First-principles data

We ran HSE06 ΔSCF on r2SCAN geometries on a substitutional Al impurity at the Ga site complexed with a native O interstitial in beta-Ga$_{2}$O$_{3}$ (charge 0, on the Ga site with 6 O at 1.94 to 2.07 Å and the O site with 3 Ga at 1.84 to 1.94 Å, atom: Al with 6 O at 1.84 to 2.02 Å, part of the defect) (remark: such values missed their lab check, which had only other elements) and found that its Al 2p core-level shift with respect to Al_Ga in the 0 charge state is 0.01 eV.

When Al$_{3}$Zr$_{4}$ [P6/mmm] (monocrystalline, zero surface specularity, mean over crystallographic orientations) is calculated with r2SCAN + a Boltzmann size-effect model (remark: not checked against measurements; its bulk resistivity comes from a calculation that missed its lab check), the line resistivity at 295 K (5 nm CD, aspect ratio 1) is 63.8 uOhm cm, the line resistivity at 295 K (10 nm CD, aspect ratio 1) is 43.9 uOhm cm, the line resistivity at 295 K (20 nm CD, aspect ratio 1) is 33.9 uOhm cm and the line resistivity at 295 K (50 nm CD, aspect ratio 1) is 28.2 uOhm cm.

We ran CCSD(T)//PBE0-D3(BJ) on the gas-phase reaction Al(acac)(CH3)2 → Al(CH3C(O)CHC(CH2)O)(CH3) + CH4 (acac: acetylacetonate) (remark: the same calculation in ωB97M-V missed its lab check on main-group barriers) and found that its activation enthalpy of an individual reaction step at 298 K is 222.4 kJ/mol.

When a substitutional Sr impurity at the In site in cubic In$_{2}$O$_{3}$ (at the 8a Wyckoff position with 6 O nearest neighbours, average distance 2.18 Å) is calculated with r2SCAN with HSE06 band edges + a polaron self-interaction correction (remark: the host's gap may be too narrow; the carriers probably lie mostly on the host's atoms; this method missed its lab check), the (0/-1) level relative to the valence band maximum is 0.92 eV and the (0/-1) level's depth below the conduction band minimum is 1.69 eV.

We ran ωB97X-D3(BJ) on gaseous FeH(CO)2 (name: dicarbonylhydridoiron) (remark: a ground state's spin is unsure) and found that its zero-point energy correction is 0.526 eV, its harmonic wavenumber of the lowest-frequency vibration is 64 cm⁻¹ and its largest harmonic wavenumber is 2200 cm⁻¹.

We ran r2SCAN+rVV10 on Mg/Hf co-doped zinc-blende GaN (8.33% Mg and 8.33% Hf, as fractions of cation sites) (σ = 0, single SQS configuration, Ga$_{40}$Mg$_{4}$Hf$_{4}$N$_{48}$) and found that its ECN(Ga) is 4.0, its average bond length of Ga is 1.951 Å, its ECN(Hf) is 4.0, its average bond length of Hf is 2.034 Å, its ECN(Mg) is 4.0 and its average bond length of Mg is 2.050 Å.

When dissociative electron capture by gaseous AsHBr$_{2}$ to give AsHBr + Br⁻ is calculated with ωB97M-V//ωB97X-D3(BJ) (remark: not checked against measurements), the thermodynamic threshold (T = 0 K) is -0.74 eV.

We ran RPBE//rev-vdW-DF2 on chd adsorbed on Si-terminated tetragonal MoSi2(112) (chd: 1,3-cyclohexadiene) (remark: the same calculation in rev-vdW-DF2 missed its lab check) and found that its ΔE$_{ads}$ (negative for stable adsorption) is -0.87 eV and its formation energy ΔE$_{f}$ with respect to gaseous CH$_{4}$ and H$_{2}$ is 6.39 eV.

When antipolar orthorhombic (Pbca) HfO$_{2}$ doped with 6.25 cat.% Ce (in-plane lattice fixed to the polar phase's (001) plane at +2% biaxial strain, most stable orientation of this phase, one Hf$_{30}$Ce$_{2}$O$_{64}$ special quasirandom structure) is calculated with r2SCAN+rVV10 (remark: not checked against measurements), the relative energy (polar Pca2_1 film = 0) is -20.8 meV per formula unit.

We ran DFT (PBEsol) on a substitutional Zn impurity at the Ti site in B1 CTi (remark: not checked against measurements) and found that its ΔE$_{f}$ at a hydrostatic volume change ΔV/V$_{0}$ = -1.5% is 41 meV, its ΔE$_{f}$ at a hydrostatic volume change ΔV/V$_{0}$ = +1.5% is -44 meV, its formation energy relative to the unstrained crystal at -2% biaxial strain in the (001) plane is 18 meV, its formation energy relative to the unstrained crystal at +2% biaxial strain in the (001) plane is -142 meV, its ΔE$_{f}$ at -1% strain under uniaxial stress along [100] is 8 meV and its ΔE$_{f}$ at +1% strain under uniaxial stress along [100] is -28 meV.

We ran transition-state theory on rev-vdW-DF2//r2SCAN+rVV10 on the etch step (*N)2(*NH)SiH + HF(g) + H2O(g) → (*N)2(*NH)SiF + H2(g) + H2O(g) (HF replacing H, with H2O as the proton's relay) on β-Si3N4(0001) with 6.0 Si-H and 6.0 NH per nm² (1.50 nm² cell) (remark: r2SCAN+rVV10 missed its lab check on barriers) and found that its log10 of the kinetic constant in s⁻¹ for the adsorbed molecule passing over the barrier at 25 °C is -13.5, its log10 of the kinetic constant in s⁻¹ for the adsorbed molecule passing over the barrier at 250 °C is -2.8 and its log10 of the kinetic constant in s⁻¹ for the adsorbed molecule passing over the barrier at 600 °C is 2.9.

When a freestanding (0001) thin film (t = 1.08 nm) of Os [P6$_{3}$/mmc] (5-atomic-layer film with current flowing along [11-20] at 300 K) is calculated with PBEsol + non-self-consistent spin-orbit coupling on rescaled r2SCAN geometries (remark: not checked against measurements), the ballistic Landauer conductance per width is 20.9 G₀/nm, the conductance per unit cross-section in the ballistic limit is 1.50 ×10¹⁵ S/m², the (G$_{bal}$/A)/(G$_{bal}$/A)_bulk is 1.33 and the CRTA conductivity divided by the bulk value at identical τ is 1.05.

We ran transition-state theory on optB88-vdW//r2SCAN+rVV10 on MoO2Cl2 adsorbed on a full inhibitor layer of methanethiol (bound by MeSH → CH3S* + ½ H2; 7.8 per nm²) on clean Mo(110) (lateral cell area: 1.54 nm²) (remark: not checked against measurements; the adsorbed precursor is ionized, so this holds only at about one per cell; with estimated vibrations) and found that its activation energy of non-dissociative desorption at 400 °C (Arrhenius) is 1.00 eV, its log10(k$_{des}$/s⁻¹) for molecular desorption at 250 °C is 6.7, its log10(k$_{des}$/s⁻¹) for molecular desorption at 400 °C is 8.9 and its log10(k$_{des}$/s⁻¹) for molecular desorption at 550 °C is 10.3.

When the reaction Ru(EtCp)2 → C14H17Ru* + H* (by C-H scission; Ru(EtCp)2 = bis(ethylcyclopentadienyl)ruthenium) at a full inhibitor layer of pyrrole (bound by pyrrole → C4H4N* + ½ H2; 4.0 per nm²) on bare Cu(111) (1.48 nm² cell, gas at 10 Pa) is calculated with transition-state theory on rev-vdW-DF2//r2SCAN+rVV10 (remark: not checked against measurements; a product has no bond to the surface, and might desorb; with estimated vibrations), the log k$_{b}$ (base 10, backward reaction, s⁻¹) at 250 °C is 4.9.

When wurtzite AlN co-doped with Ca (4.17% of cation sites) and Ti (4.17% of cation sites) (cell and ions relaxed to zero stress, one Al$_{44}$Ca$_{2}$Ti$_{2}$N$_{48}$ SQS cell, single ferroelectric domain) is calculated with DFT-LDA (remark: the same calculation in r2SCAN+rVV10 missed its lab check), the piezo coefficient d33 is 7.9 pm/V, the piezo coefficient d31 is -3.2 pm/V, the piezo coefficient d15 is -3.3 pm/V and the d$_{33}$,f of a substrate-clamped film along the c axis is 5.53 pm/V.

When the gas-phase reaction Rh(C5Me5)(chd) + H2 → RhH(chd) + C5Me5H (chd: 1,3-cyclohexadiene) is calculated with PBE0-D3(BJ) (remark: not checked against measurements), the 298 K reaction enthalpy is 242.0 kJ/mol and the reaction entropy ΔS$_{r}$ (298 K, 1 bar) is 80 J/(mol K).

When C$_{3}$H$_{3}$N$_{2}$⁻ binding to [In(H$_{2}$O)$_{6}$]³⁺ in water (giving [In(C$_{3}$H$_{4}$N$_{2}$)(OH)(H$_{2}$O)$_{4}$]²⁺ + H$_{2}$O) (ligand, in any protonation state: pyrazole) is calculated with r2SCAN-D4/SMD//B3LYP-D4 with no outer waters (remark: the same calculation in ωB97M-V/SMD missed its lab check; the method's mean absolute error on like measurements is 8.8 log units), the base-10 logarithm of the binding constant K at 25 °C is 24.5.

When the initial uptake of methoxo(methyl)bis(methylcyclopentadienyl)hafnium after the inhibitor bis(dimethylamino)dimethylsilane (100 Pa; a full layer wherever it stays) on bare W(110) versus amorphous SiO2 with 4.1 OH per nm² (precursor at 10 Pa) is calculated with transition-state theory on rev-vdW-DF2//r2SCAN+rVV10 (no better than guessing on published processes) (remark: this method missed its lab check on sticking probabilities; first steps on ideal surfaces, not a film's selectivity; one patch of a glass that a learned potential made; the reference surface relaxed to a lower form; the slab has a lower form; this approach missed its lab check on selectivity; uptake on SiO2 may be too high; uptake on W(110) may be too high), the log10[uptake rate on W(110) / uptake rate on SiO$_{2}$] at 150 °C is 0.7 and the log10[uptake rate on W(110) / uptake rate on SiO$_{2}$] at 250 °C is 0.2.

We ran transition-state theory on r2SCAN+rVV10 on HfCl4 adsorbed on a full inhibitor layer of 1,3-diisopropylimidazol-2-ylidene (bound by IiPr + H* → C9H17N2*; 0.7 per nm²) on a-SiO$_{2}$ (4.1 OH/nm²) (10 Pa gas pressure, 1.45 nm² cell) (remark: not checked against measurements; one patch of a glass that a learned potential made; the slab has a lower form; with estimated vibrations) and found that its log10 of the equilibrium fractional coverage of the molecular (non-dissociated) precursor state at 250 °C, ignoring its reactions is 0.0.

When the etch step (*Si)2(*SiH)Si(OH) + H2O(g) → (*Si)2Si(OH)2 + *SiH2 (H2O breaking the Si-Si dimer bond) on Si(100)-(2×1) with mixed OH/H termination, one OH and one H on every dimer, all OH on a common side of the row (lateral cell area of 1.18 nm²) is calculated with ωB97M-V//r2SCAN+rVV10 (remark: r2SCAN+rVV10 missed its lab check on barriers), the energy barrier from the adsorbed state is 1.52 eV, the ΔE$_{TS}$ (relative to the separated reactants) is 0.91 eV and the reverse barrier is 2.01 eV.

When the gas-phase reaction Mo(OMe)5 → MoH(OMe)4 + HCHO is calculated with CCSD(T)//PBE0-D3(BJ) (remark: not checked against measurements; the saddle lies below the separated products), the single-step barrier height in enthalpy at 298 K is 183.4 kJ/mol.

When the (10-16)[1-210] symmetric tilt grain boundary in hcp Re is calculated with DFT (PBEsol) (remark: the same calculation in r2SCAN missed its lab check; may depend on the cell's size), the interfacial energy of the grain boundary is 1.709 J/m2.

When the reaction of adsorbed Si$_{3}$H$_{8}$ with adsorbed Cl to form adsorbed SiH$_{3}$SiH$_{2}$SiH$_{2}$ and adsorbed HCl on the Si-terminated (111) surface of TiSi$_{2}$ in the C54 structure is calculated with harmonic transition-state theory on r2SCAN+rVV10//rev-vdW-DF2 (remark: the same calculation in rev-vdW-DF2 missed its lab check on barriers), the log10 of the forward rate constant in s⁻¹ at 200 °C, per site at unit coverages is -0.6, the log10 of the forward rate constant in s⁻¹ at 300 °C, per site at unit coverages is 1.8, the log10 of the forward rate constant in s⁻¹ at 400 °C, per site at unit coverages is 3.5 and the base-10 logarithm of the per-site reverse rate constant in s⁻¹ at 300 °C and unit coverages is 6.6.

We ran r2SCAN + T-matrix and Boltzmann transport on a substitutional S impurity at the C site in zinc-blende CSi (1E20 defects/cc, defect charge +2, free-carrier scattering off) (remark: this method missed its lab check on dopants that give free carriers; may not be converged in the phonon mesh) and found that its κ$_{L}$ (300 K, defect mass perturbation only) is 392 W/m-K.

We ran ωB97M-V without VV10//ωB97X-D3(BJ) on gaseous H2 (name: hydrogen) and found that its electric dipole moment is 0.00 D.

When AlH(CH$_{3}$)$_{2}$* → Al(CH$_{3}$)$_{2}$* + H* on Al/Ir-terminated IrAl(110) is calculated with harmonic transition-state theory on r2SCAN+rVV10//rev-vdW-DF2 (remark: the same calculation in rev-vdW-DF2 missed its lab check on barriers; a bond is so stretched that an adsorbate may be little more than its pieces; it probably has a faster way to split), the log10 k$_{fwd}$ (s⁻¹) at 200 °C is 10.2, the log10 k$_{fwd}$ (s⁻¹) at 300 °C is 10.7 and the log10 k$_{fwd}$ (s⁻¹) at 400 °C is 11.1.

When TiO$_{2}$ (rutile phase, 8-f.u. supercell, 1 Ti replaced with Zr) (epitaxial (001) film, misfit strain +2%, C2 symmetry, a ≤ b in the ideal rutile setting) is calculated with PBEsol on r2SCAN+rVV10 geometries (remark: this method missed its lab check), the a-axis high-frequency permittivity ε$_{∞}$ is 6.46, the ε^∞_bb is 6.46 and the high-frequency dielectric constant along c is 8.02.

When the dissociation of adsorbed Ta(CH$_{3}$O) into adsorbed Ta and adsorbed CH$_{3}$O on the Al-terminated Al$_{3}$Ta(110) surface is calculated with harmonic transition-state theory on optB88-vdW//rev-vdW-DF2 (remark: the same calculation in rev-vdW-DF2 missed its lab check on barriers), the log10 k$_{fwd}$ (s⁻¹) at 200 °C is 1.7, the log10 k$_{fwd}$ (s⁻¹) at 300 °C is 3.4, the log10 k$_{fwd}$ (s⁻¹) at 400 °C is 4.7 and the base-10 logarithm of the per-site reverse rate constant in s⁻¹ at 300 °C and unit coverages is 8.9.

When a pair of neutral Rb and Sb atoms in vacuum (head-on impact, CM-frame energies, lowest electronic state obtained) is calculated with scalar-relativistic ωB97M-V (remark: not checked against measurements), the r$_{min}$(E = 1000 eV) is 0.692 Å and the r$_{min}$(E = 3000 eV) is 0.485 Å.

We ran r2SCAN on r2SCAN+rVV10 geometries on N in place of O at the 180° domain wall on (010) in polar orthorhombic (Pca21) ZrO2 (with the tetragonal pattern reversed and the polar layers in register, which is locally Pbca, charge -1, defect at (0.25, 0.75, 0.25) of the non-polar parent's cell, 3-fold O site, one defect per 54 Å² of wall, wall moving with oxygen crossing the cation plane) (remark: not checked against measurements; uncorrected for its images' field, which can attract the wall) and found that its energy barrier for the domain wall to step through the defect in the easier direction is 0.655 eV, its activation energy for the domain wall to step through the defect (harder direction) is 0.709 eV, its overall DW propagation barrier across the defect site (easier direction) is 0.745 eV and its overall barrier to wall passage through the defect, higher-barrier direction is 0.762 eV.

We ran rev-vdW-DF2 on one Ge atom replacing one Si atom 2.5 Å under the Si-terminated (112) face of WSi$_{2}$ in its tetragonal form (remark: this method missed its lab check on pure metals) and found that its substitution energy of Ge for Si relative to bulk Ge and bulk Si is 0.77 eV and its segregation energy ΔE$_{seg}$ referenced to a like site 4.4 Å beneath the surface (negative values favour this site) is 0.12 eV.

We ran transition-state theory on optB88-vdW//r2SCAN+rVV10 on the reaction [C2H3O2]* + RuCpEt(CO)2 → [C2H3O2]Ru(C5H5)Et(CO)* + CO (RuCpEt(CO)2 = dicarbonyl(cyclopentadienyl)(ethyl)ruthenium) at a full inhibitor layer of acetic acid (bound by AcOH → C2H3O2* + ½ H2; 7.6 per nm²) on clean Ru(0001) (10 Pa gas pressure, 1.57 nm² cell) (remark: not checked against measurements; a higher saddle may lie on the way; an unconfirmed saddle; with estimated vibrations) and found that its base-10 logarithm of the per-site net rate in s⁻¹ at 150 °C, assuming no competing reactions is -31.0, its base-10 logarithm of the per-site net rate in s⁻¹ at 250 °C, assuming no competing reactions is -25.7 and its base-10 logarithm of the per-site net rate in s⁻¹ at 350 °C, assuming no competing reactions is -22.0.